Simulation summary

formula  system  functional  remark  yttrium 3d5/2 ionisation energy referred to the adsorbate-free surface's vacuum level after calibration against a single measured line [eV]
(111) facet of Y2O3 in the bixbyite structure, hydroxylated to 3.1 bridging OH per nm²  surface Y atom (bonded to 5 O, and to C of the adsorbate; 1.3 Å below the adsorbate-free surface's top heavy atom) beside the adsorbed product of the step OH* + aniline → NHPh* + H2O, coverage 0.52 per nm²  HSE06 ΔSCF on r2SCAN+rVV10 geometries  its lab check passed, but had no case like this; its calibration, in a metal, may not carry over; the product may have lower forms; less sure for a transition metal in a compound  160.18